Computed values

When TaAgPd (Ama2) is calculated with hybrid DFT (HSE06) (remark: doubtful), the energy of mixing from TaPd2 and TaAg2 in the Cmcm structure is -5.195 meV/atom.
We ran DFT (r2SCAN) on Ta2AgPd3 (Pm) (remark: doubtful: the cell and its end members may not have kept one structure) and found that its energy of mixing from TaPd2 and TaAg2 in the Cmcm structure is -0.034 meV/atom.